Computed values

Task: estimate the r2SCAN+U result for NaLi3NiTeO6 (C2).
Answer: VB1–VB2 splitting in the spin channel of the VBM 0.03 eV

Q: What does r2SCAN give for Cu2ZrSe3 (C2/m)?
A: The m_e* is 0.78 m_e.

Task: estimate the r2SCAN+U result for MnOsSb2O6 (P21/c).
Answer: Sb 5p PDOS per atom integrated over occupied states 1.5, normalized first moment of the occupied Sb 5p projected density of states about the VBM -5.33 eV, O 2p PDOS per atom integrated over occupied states 5.0 and normalized first moment of the occupied O 2p projected density of states about the VBM -5.00 eV

Q: What does r2SCAN+rVV10 give for Nb3VSe8 (R-3m)?
A: The mean Bader effective charge Q_B of Nb is 1.64 e, the mean Bader effective charge Q_B of V is 1.33 e and the mean Bader effective charge Q_B of Se is -0.78 e.

Q: What does r2SCAN give for EuPd2Sb2 (P4/nmm)?
A: The electronic density of states N(E_F) with SO coupling is 0.77 per eV per atom.

Task: estimate the r2SCAN+rVV10 result for YAgTe2 (Amm2).
Answer: Ag 4d PDOS per atom integrated over occupied states 9.8, centroid of the occupied Ag 4d PDOS (E_F = 0) -4.54 eV, Y 4d PDOS per atom integrated over occupied states 2.0, Te 5s PDOS per atom integrated over occupied states 1.8, centroid of the occupied Te 5s PDOS (E_F = 0) -11.29 eV and Te 5p PDOS per atom integrated over occupied states 4.6

Q: What does r2SCAN+rVV10 shifted to the HSE06 gap give for BaAgVS4 (P21/m)?
A: The RI (long-wavelength limit) is 2.69, the optical permittivity ε_opt is 7.22, the optical constant n at 589 nm is 3.31, the long-wavelength birefringence is 0.101, the Δn(589 nm) is 0.221 and the threshold energy for direct absorption of 1 per micrometer is 2.20 eV.

Q: What does r2SCAN give for NiAuIn2 (P-3m1)?
A: The worst-axis ρ_0λ is 15.5 ×10⁻¹⁶ Ω m².

Task: estimate the r2SCAN+rVV10 result for Na2HgZrSe4 (P2/m).
Answer: atomic volume 24.0 Å³/atom

Task: estimate the r2SCAN+rVV10 result for KIrP (P4/nmm).
Answer: electronic density of states at the Fermi level N(E_F) 0.47 per eV per atom

Task: estimate the r2SCAN+SOC result for Lu2MoO6 (I41/acd).
Answer: valence-band spin splitting 0.00 meV, valence-band linear Rashba/Dresselhaus spin-splitting coefficient 0.00 eV Å, conduction band spin-splitting energy 0.00 meV and conduction-band spin-splitting coefficient α 0.00 eV Å

Task: estimate the r2SCAN result for PdAu6Al (Amm2).
Answer: ⟨ε_2^inter⟩ (800–2500 nm) 46